First-principles data

According to rev-vdW-DF2, CH$_2$ adsorbed on Ru(0001) precovered with 3.1 Me-amd per nm² (1.59 nm² cell, Me-amd: N,N'-dimethylacetamidinate) (remark: this method missed its lab check on clean surfaces; the clean surface's cell may differ in width) has a weakening of adsorption relative to the clean surface (positive if weaker) of 0.23 eV.

According to r2SCAN on HSE06 geometries, a Mg–Cl defect pair (Mg$_{\mathrm{Ga}}$–Cl$_{\mathrm{O}}$) in β-Ga$_2$O$_3$ (charge +1, spin 1/2, on the O site with 3 Ga at a mean 1.91 Å and the Ga site with 6 O at a mean 2.00 Å, about C1 symmetry, nucleus: O with 3 Ga at 1.84 to 1.95 Å, 3.08 Å from the atom with the most spin) has a quadrupolar coupling constant χ of oxygen-17 of 4.22 MHz and an atomic spin population (Voronoi partitioning) of 0.037 electrons.

According to r2SCAN, a Pd-on-La substitution (Pd$_{\mathrm{La}}$) in cubic La$_2$O$_3$ (space group Ia$\bar{3}$) (on the 8a site with 6 O neighbours at a mean 2.45 Å) has a minimum Pd–O interatomic distance in charge state -2 of 2.08 Å, a distance of the Pd atom from the lattice site, charge -2 of 1.28 Å, a minimum Pd–O interatomic distance in charge state -3 of 2.07 Å and a distance of the Pd atom from the lattice site, charge -3 of 1.46 Å.

At the PBEsol level, a single Al adatom on Rh(111) under 3% of biaxial tension (remark: the same calculation in r2SCAN+rVV10 missed its lab check on metal adatoms) shows an adatom adsorption energy, E$_{ads}$ = E(slab+atom) − E(slab) − E(atom) of -4.966 eV.

According to PBE0-D3(BJ)/SMD//B3LYP-D4, the aqueous cleavage of the Si-C bond of Si(OH)3-CH2F (a cluster model of a low-k film, as made or after a plasma) by HF2⁻ (3 further explicit waters, etchant at 1 mol/L, associative path) (remark: this method missed its lab check; B3LYP-D4 and ωB97M-V disagree, so the saddle may be misplaced) has an activation free energy at 25 °C (largest rise from the reactants or any earlier minimum) of 138.8 kJ mol⁻¹ and a decadic logarithm of the Eyring–Polanyi rate per bond in s⁻¹ at 25 °C with etchant at 1 mol dm⁻³ of -11.5.

At the HSE06 level, an N vacancy with added H near the interface of Si$_3$N$_4$ on the polar faces of GaN (1.2 Å into the amorphous Si3N4 from interface 1, the Ga face, (0001), of GaN against Si3N4) (remark: one site in one model; the passivant doesn't stay bonded at the defect; not checked against measurements) shows an E$_{pass}$ (vs. H$_2$ molecules, E$_F$ at GaN midgap, exothermic if negative) of -0.59 eV.

According to r2SCAN on r2SCAN+rVV10 geometries, a surface N atom (bonded to 3 H and Ga; donating 2 H bonds to N, donating an H bond to O; 0.1 Å below the adsorbate-free surface's top heavy atom) beside reacted hexafluoroacetylacetone (enol) (split into C5HF6O2 (with no bond to the surface) and H (on N)) on NH$_2$-terminated GaN(0001) with NH$_3$ replacing NH$_2$ on one in four of the top Ga atoms (coverage 0.95 per nm²) (remark: the slab has an unscreened polarization field; other products may be lower) has a ground-state partial charge on N from Bader analysis of -1.41 e and a Bader charge on N in the core-hole state, including the charge of the hole of -1.36 e.

At the r2SCAN ΔSCF level, a Si–Hf defect pair (Si$_{\mathrm{Al}}$–Hf$_{\mathrm{Al}}$) in rhombohedral AlLaO$_3$ (space group R$\bar{3}$c) (charge +2, atom: Si with 6 O at 1.78 to 1.82 Å, part of the defect) (remark: such values missed their lab check; the frozen core may make Si's shifts 10 to 20% too large) shows a Si 2p XPS chemical shift vs. Si on the Al site (q = +1) of 0.08 eV, an initial-state contribution to the Si 2p core-level shift relative to substitutional Si on the Al site in charge state +1 of 0.06 eV and a final-state component of the Si 2p CLS (vs. Si_Al with q = +1) of 0.02 eV.

According to HSE06+D3(BJ)//r2SCAN+rVV10, a 6-atom Ni cluster on bare wurtzite ZnO(10-10) (lowest form found, unreacted with the surface) (remark: the same calculation in r2SCAN+rVV10 missed its lab check; the intact adatom is only metastable) has a −E$_{form}$ per atom of the adsorbed cluster, relative to isolated adatoms (positive = stable) of 0.74 eV.

At the HSE06 on r2SCAN geometries level, an H atom (neighbours Ga at 1.57 Å (which has 3 O), Zn at 1.99 Å (3 O); nearest O at 2.54 and 2.56 Å) at an O vacancy holding two H (charge 0; as two H on metals; the missing O was bonded to 1 Ga and 3 Zn; nearest metals Ga at 1.7 Å, Zn at 2.2 Å, Zn at 2.4 Å, Zn at 2.5 Å and Zn at 3.3 Å) in amorphous GaZnO_x (Ga/Zn = 1/2) (remark: such values missed their lab check, which had only other elements; a learned potential made the glass; includes a lasting rearrangement of the glass) shows a ²H quadrupole coupling constant C_Q of 0.076 MHz and an EFG tensor asymmetry of 0.17.

According to r2SCAN on r2SCAN+rVV10 geometries, N in place of O at the 180° domain wall on (010) in polar orthorhombic (Pca21) HfO2 (with the tetragonal pattern reversed and the polar layers in register, which is locally Pbca, at -2% biaxial strain across the polar axis, charge -1, defect at (0.25, 0.75, 0.25) of the non-polar parent's cell, 3-fold O site, one defect per 52 Å² of wall, wall moving with oxygen crossing the cation plane) (remark: not checked against measurements; uncorrected for its images' field, which can attract the wall) has an easier-direction activation barrier for a domain-wall step across the defect of 0.757 eV, a barrier to the wall stepping through the defect in the less favourable direction of 0.793 eV, an overall energy barrier for the domain wall to pass the defect, easier direction of 0.797 eV and a highest overall energy barrier for domain-wall motion past the defect in the harder direction of 0.829 eV.

At the LAK on r2SCAN geometries level, an O atom (neighbours Ga at 1.86 Å (which has 5 O), Ga at 1.88 Å (4 O), Zn at 2.03 Å (5 O); 3.64 Å from the defect) at interstitial H (charge -1; as H on metal; nearest metals Zn at 1.6 Å, Zn at 1.8 Å, Ga at 3.1 Å, Ga at 3.2 Å and Zn at 3.3 Å) in amorphous GaZnO_x (Ga/Zn = 1/1) (remark: such values missed their lab check; a learned potential made the glass; usually not the lowest form at this charge) shows an oxygen-17 quadrupolar coupling C_Q of 4.68 MHz and an EFG tensor asymmetry of 0.53.

At the level of a collision-limit estimate on PBE0-D3(BJ), the gas-phase reaction [Lu(OMe)3]2 → 2 Lu(OMe)3 (remark: not checked against measurements) shows a log10 of the upper limit to the high-pressure-limit rate constant (s⁻¹) at 200 °C of -10.8, a log10 of the upper limit to the high-pressure-limit rate constant (s⁻¹) at 300 °C of -5.5 and a log10 of the upper limit to the high-pressure-limit rate constant (s⁻¹) at 400 °C of -1.8.

According to RPBE//rev-vdW-DF2, the reaction CH3CH2OH* → CH3CHOH* + H* on Mo(110) precovered with 1.7 C6H6 per nm² (1.75 nm² cell) (remark: the clean surface's cell may differ in width) has a transition-state energy relative to that on the clean surface, both referenced to the gas phase of 0.46 eV.

At the HSE06+rVV10 on r2SCAN+rVV10 geometries level, one In atom on free-standing pristine monolayer 1H-MoS2, at 2% biaxial tension (remark: not checked against measurements) shows a trans-sheet penetration energy barrier measured from the as-landed position of 5.10 eV.

At the r2SCAN level, a Mg-on-Si substitution (Mg$_{\mathrm{Si}}$) in IrSi (space group Pnma) (rich limits set by the pure elements or spontaneous vacancies, ignoring other compounds) (remark: not checked against measurements) shows a heat of solution of bulk magnesium at the Ir-rich limit of 0.07 eV and a heat of solution of bulk magnesium at the Si-rich limit of 1.53 eV.

According to LAK with a full core hole on r2SCAN geometries, an O atom (neighbours Ga at 1.88 Å (which has 4 O), Ga at 1.92 Å (4 O), Zn at 2.05 Å (4 O), Zn at 2.11 Å (4 O)) in amorphous GaZnO_x (Ga/Zn = 2/1) (defect-free, quenched sample 6, 1 eV broadening, energy scale calibrated to ZnO's measured peak) (remark: not checked against measurements; a learned potential made the glass) has an oxygen K-edge photoabsorption cross section at peak 1 of 2 of 1.15 Mb and an O K-edge absorption cross section at the 2nd of 2 peaks of 1.11 Mb.

According to ωB97X-D3(BJ), an intermediate in the gas-phase ligand metathesis TaHBr$_4$ + BH$_3$ → TaH$_2$Br$_3$ + BH$_2$Br (singlet, with both the old and the new bonds) has an entropy with respect to the infinitely separated reactants (298 K, 1 bar) of -153.7 J/(mol K), a length of the additional Ta-B bond between the two reactants of 2.34 Å, a Ta-B MBO (additional reactant–reactant bond) of 0.39, a length of the additional Ta-H bond between the two reactants of 2.12 Å, a Ta-H MBO (additional reactant–reactant bond) of 0.25 and a Hirshfeld charge of the first reactant fragment of 0.09 e.

According to r2SCAN on r2SCAN+rVV10 geometries, a surface Cu atom (bonded to 8 Cu, and to O of the adsorbate; 0.1 Å above the adsorbate-free surface's top heavy atom; one of 4 alike) beside intact adsorbed O2 on bare Cu(100) (coverage 0.99 per nm²) has a ground-state partial charge on Cu from Bader analysis of 0.23 e and a Bader charge on Cu in the core-hole state, including the charge of the hole of 0.71 e.

According to PBEsol on HSE06 geometries, an N vacancy (charge +1; 4.0 Å into the amorphous Si3N4 from the interface at the N face (000-1) of Al0.25Ga0.75N; nearest its centre are Si at 1.3 Å, N at 2.1 Å and Si at 2.2 Å) in a stack of Si$_3$N$_4$/Al$_{0.25}$Ga$_{0.75}$N (polar faces) (remark: atoms' shifts narrowly missed their lab check; one small model of the interface) has a defect-induced Si 2p BE shift in the initial-state approximation (one atom, 1.3 Å from the defect center) of 1.02 eV, a defect-induced N 1s BE shift in the initial-state approximation (one atom, 2.1 Å from the defect center) of 2.09 eV, a defect-induced Si 2p BE shift in the initial-state approximation (one atom, 2.2 Å from the defect center) of 0.26 eV, a defect-induced N 1s BE shift in the initial-state approximation (one atom, 2.3 Å from the defect center) of 1.05 eV, a defect-induced Si 2p BE shift in the initial-state approximation (one atom, 2.4 Å from the defect center) of 0.53 eV and a defect-induced N 1s BE shift in the initial-state approximation (one atom, 2.6 Å from the defect center) of 0.46 eV.

At the LAK on r2SCAN geometries level, Al-doped ZnTe (F-43m, 2.8×10²⁰ cm⁻³, 1.56% of Zn sites substituted) (periodic array of neutral dopants, at the undoped r2SCAN+rVV10 lattice, no spin-orbit coupling) (remark: not checked against measurements) shows a free electrons per dopant of 1.

According to PBE0-D3(BJ)/SMD//B3LYP-D4, the aqueous cleavage of the Si-N bond of Si(NH2)F2-N(SiH3)2 (a cluster model of silicon nitride) by HO2⁻ (keeping its O-O bond) (3 further explicit waters, etchant at 1 mol/L, associative path) (remark: this method missed its lab check) has a ΔG(TS5) vs. separated reactants (H transfer, 25 °C) of -9.5 kJ mol⁻¹, a Gibbs energy change from the separated reactants to the fifth intermediate (adduct) at 25 °C of -8.4 kJ mol⁻¹, a free energy of the sixth transition state (Si-N bond breaking) relative to the isolated reactants at 25 °C of 0.1 kJ mol⁻¹ and a product-complex free energy at 25 °C, referenced to the free reactants of -64.1 kJ mol⁻¹.

At the LAK on r2SCAN geometries level, a Ga atom (neighbours O at 1.83, 1.85, 1.87 and 1.91 Å; nearest metal Ga at 3.19 Å; 2.42 Å from the defect) at interstitial H (charge +1; as a hydroxyl; nearest metals Ga at 2.3 Å, Zn at 2.3 Å, Ga at 2.4 Å, Ga at 2.5 Å and In at 2.8 Å) in amorphous 1:4:1 indium-gallium-zinc oxide (remark: such values missed their lab check; a learned potential made the glass) shows a NQCC C_Q for Ga-71 of 19.7 MHz and an EFG tensor asymmetry of 0.55.

According to HSE06-D3(BJ)//r2SCAN+rVV10, the reaction Sn(NMe3)* + NMe3(g) → Sn(NMe3)2* at a top Sn atom (originally bonded to 6 F) on SnF4(001) (1.65 nm² cell) (remark: not checked against measurements; a state may be metastable) has a ΔE$_{uptake}$ of the ligand of 0.32 eV.

According to PBEsol, the band of the antisymmetric C-H stretch of CH3 bonded to O (6 modes per cell) at the reacting site after the step O-H* + Si(nPr)(OMe)3 → O-Si(OMe)3* + C3H8 on amorphous SiO2 with 4.1 OH per nm² (1.5 nm² cell) (remark: not checked against measurements; one small patch, and a learned potential made the glass; the product may have lower forms) has an IR intensity per cell with the field normal to the surface of 49 km/mol.

At the DD-PBE0 on HSE06 geometries level, Cr on Si's site in Si2N2O (space group Cmc21) (charge -2, spin 2, about C1 symmetry, nucleus: Si with 1 O at 1.64 Å and 3 N at 1.65 to 1.74 Å, 2.97 Å from the atom with the most spin) shows an atomic spin population (Voronoi partitioning) of 0.013 electrons.

According to PBEsol, Co (space group P6$_3$/mmc) (under a constant hydrostatic tension of 2 GPa, in shear on (0001) along [1-100], other stresses relaxed, stress and strain counted from the hydrostatic state) has a d$_{min}$(Co–Co) at peak stress (neighbor pairs of the unstrained lattice) of 2.38 Å and a largest separation of initially neighboring cobalt atoms at the highest stress reached of 2.63 Å.

According to HSE06 on r2SCAN geometries, an O atom (bonded to 1 In and 3 Zn; 3.13 Å from the defect) at an O vacancy (charge 0; the missing O was bonded to 1 In and 2 Zn; nearest metals Zn at 1.6 Å, Zn at 1.6 Å, In at 1.9 Å, Zn at 3.3 Å and Zn at 3.4 Å) in amorphous InZnO_x (In/Zn = 1/2) (remark: such values missed their lab check; a learned potential made the glass; the sign means little, as η is near 1) has an oxygen-17 quadrupolar coupling C_Q of -3.07 MHz.

According to r2SCAN-D4//ωB97X-D3(BJ), the precursor complex in the gas-phase ligand metathesis of HfH$_3$I with AlH$_3$ giving HfH$_4$ and AlH$_2$I (singlet) (remark: not checked against measurements) has an enthalpy relative to the separated reactants at 298 K of -189.4 kJ mol⁻¹.

At the HISS level, an interstitial O atom close to the interface of a-Al$_2$O$_3$ with bixbyite-type In$_2$O$_3$(001) (0.0 Å into the amorphous Al2O3 from interface 2, bonded to 1 Al + 1 In + 1 O at charge +2, bonded to 4 In at charge -2, Fermi level at the VBM of bixbyite In2O3, against O2 molecules) (remark: one site in one model; not checked against measurements) shows a formation energy for a defect charge of +1 of -0.26 eV and a formation energy for a defect charge of 0 of 1.15 eV.

At the HSE06+D3(BJ) level, a Se vacancy with added 2 H near the interface of amorphous Al2O3 on monolayer WSe2 (1.6 Å into the monolayer WSe2 from interface 1) (remark: one site in one model; this method missed its lab check) shows an isotropic W-183 hyperfine coupling constant of the atom with the largest spin density, charge state -3 of -44.0 MHz.

At the HSE06 level, Au on Si's site near the interface of pseudomorphic Si0.75Ge0.25 on Si(001) (2.0 Å into the Si from interface 1, at a site bonded to 4 Si) (remark: one site in one model; this method missed its lab check) shows an isotropic Au-197 hyperfine coupling constant of the atom with the largest spin density, charge state -2 of -27.0 MHz.